DFT results

Experiment gives SnO2 (rutile, P42/mnm) a band gap of 3.6 eV (single crystal). Within HSE06 hybrid DFT, pyrite-type tin dioxide is found to have a computed largest eigenvalue gap in the neighborhood of the Fermi level of 2.576 eV and a computed energy gap between occupied and unoccupied states of 2.576 eV.
Within DFT (PBEsol), Lu₂Cu₂SrPbSe₆ (Amm2, no. 38) is found to have a speed of sound (shear waves, polycrystal) of 1.462 km/s and a Debye temperature derived from elastic moduli of 173.3 K.
A substitutional Sb impurity at the Te site (Sb_{Te}) (next to 3 Al) in Ga₃AlTeSe₃ (P3m1, no. 156) (site fraction 1/6) was studied in SevenNet-l3i5+D3(BJ) (machine-learned potential), where its substitution energy E_sub equals 1.03 eV.
Within DFT (PBEsol), a MgAgCu₂(100) slab (I4/mmm, no. 139) (9.6 Å thin film) is found to have a DOS within ~0.2 eV of EF of 0.427 states/eV per atom.
Within DFT-LDA, Ti₃Sn (Pm-3m, no. 221) is found to have a DOS within ~0.4 eV of EF of 1.446 states/eV per atom.
Within EAM (force field), Ni₅PdFe₂ (I4/mmm, no. 139) is found to have an average volume per atom of 11.7 Å3/atom.
Within r2SCAN meta-GGA, a neutral F interstitial (Fᵢ) in SrRhF₆ (R-3m, no. 166) (24-atom host supercell) is found to have a maximum host-atom displacement of 0.620 Å.
A substitutional Co impurity at the Ni site (Co_{Ni}) in BaVNiAs₂ (I-4m2, no. 119) (site fraction 1/5) was studied in BEEF-vdW, where its DOS within ~0.4 eV of EF equals 0.616 states/eV per atom, its spin polarization near the Fermi level equals 26.34 %, its net spin magnetic moment per cell equals 6.362 μB and its maximum site-projected spin moment equals 1.274 μB.
Within r2SCAN meta-GGA, a D022 WNi₃(100) slab (3.5 Å thin film) is found to have a WF of 5.05 eV.
Neutral antisite Ga on the Mg sublattice (Ga_{Mg}) in MgZnGa₄O₈ (R3m, no. 160) (56-atom cell, chemical potentials of the pure elements) was studied in r2SCAN meta-GGA, where its energy of formation equals 3.43 eV.
NbNi₂Si₂ (I4/mmm, no. 139) was studied in DFT (PBEsol), where its K0 equals 209 GPa.
a PtAu₄Ag(010) slab (Cmc2₁, no. 36) (22.1 Å thin film) was studied in HSE06 hybrid DFT, where its computed energy band gap equals 0.00 eV.
Within r²SCAN+D3(BJ), Cl substituting for S (site 1 of 2) in InPS2Se2 (P1) (1 in 12) is found to have a net spin magnetic moment per cell of 1 μB and a maximum site-projected spin moment of 0.239 μB.
Within HISS, the (010) surface of AgCuGeSe3 (Cc) (6.0 Å film) is found to have a computed energy band gap of 0.45 eV.
Within r²SCAN+D3(BJ)-ATM, a neutral Ca interstitial in CaPd2Ga3 (P6/mmm) (36-atom cell) is found to have a DOS within ~0.4 eV of EF of 0.393 states/eV per atom.
The (11-20) surface of LaScPt2Ge2 (P-3m1) (8.7 Å film) was studied in PET-OMAD-S (machine-learned potential), where its γ_surf equals 1.42 J m⁻².